First-principles data

According to DFT (PBEsol), Al_Hf^{0} in aluminum hafnium zirconium carbide Al4HfZr2C6 (space group R-3m) (52-atom cell) has an average DOS within approximately ±0.4 eV of the Fermi level of 0.190 states/eV per atom.

At the DFT (r2SCAN) level, a neutral Ir vacancy in Y3Ir2Ga9 (space group C2/m) (28-atom cell) shows an average outward displacement of the defect's nearest neighbors of -0.036 Å and a displacement d_max of the most displaced host atom of 0.165 Å.

At the DFT (PBEsol) level, Y_Pt in Cu3Au-type PtCu3 (1 in 8) shows an average DOS within approximately ±0.4 eV of the Fermi level of 0.401 states/eV per atom.

According to DFT (PBEsol), ordered ZrSe0.75S0.25 (space group C2) has an atomic volume of 19 Å^3/atom.